Calculated properties

HSE predicts that HgP2 in C2/m has a calculated E_gap of 0.0 eV.

HSE predicts that KPuO2(AsO4) in P-1 has a calculated E_gap of 3.4 eV.

r²SCAN gives CoPt5 in C2/m a calculated E_gap of 0.0 eV.

HSE gives CsK2NpO4 in C2/m a calculated E_gap of 2.8 eV.

HSE predicts that Rb4U3O8(AsO4)2 in P21/m has a calculated E_gap of 4.0 eV.

HSE predicts that LiIn5Cl6 in C2/m has a calculated E_gap of 1.1 eV.

GW (G0W0 from r2SCAN) predicts that SrCaS2 in R-3m has a calculated E_gap of 4.3 eV.

HSE gives YCu3O4 in Pm-3n a calculated E_gap of 0.1 eV.